Compound, Symmetry, System, Functional, r2SCAN work of adhesion Wad to α-Al₂O₃(0001) [J/m2]
B2 HfRu, Pm-3m, partner: sapphire(0001), r2SCAN, 3.07
HfOs, Pm-3m, "partner: sapphire(0001), face: (1 1 0)", r2SCAN, 1.50